Simulation summary

We ran DFT-PBEsol on the (100) surface of LiMnPO4 (I-4) (7.2 Å film) and found that its CBM depth below vacuum is 3.99 eV.

We ran DFT (LDA) on a sheet of SiH (P-3m1) (4 layers) and found that its CBM depth below vacuum is 3.38 eV.